DFT results

Task: estimate the DFT-r2SCAN result for a regular As-As bond with added 2 H near the interface of Al2O3 on As-terminated GaAs(001) (depth 1.0 Å in the GaAs, upper As-terminated (001) face against Al2O3, interface 1) (remark: one site in one model; not checked against measurements).
Answer: energy required to remove 2 H as free atoms, with the charge staying at 0 4.56 eV, energy released on binding 2 free H atoms, E_F = E_VBM of GaAs 4.56 eV, binding energy relative to 2 atomic H (positive if bound), Fermi level at the center of the GaAs bandgap 4.56 eV and binding energy relative to 2 atomic H (positive if bound), E_F = E_VBM + E_g of GaAs 4.56 eV

Task: estimate the HISS result for an O vacancy with added 2 H near the interface of monoclinic HfO2(001) on amorphous SiO2 (6.2 Å into the amorphous SiO2 from interface 1) (remark: one site in one model; includes a wider rearrangement of the stack; its depth differs with its charge; not checked against measurements).
Answer: energy required to remove 2 H as free atoms, with the charge staying at +2 1.94 eV